Computed values

compound & space group & method & result \\
\hline
MgMnVF$_{6}$ & P4$_{2}$nm & HSE06 & calculated electronic band gap 3.40 eV \\
KSrMnO4 & P212121 & r2SCAN+U & hole mass along the a-axis 3.2 mₑ; hole effective mass along [010] 5.6 mₑ; c-axis hole mass m$_{h}$,c 6.6 mₑ \\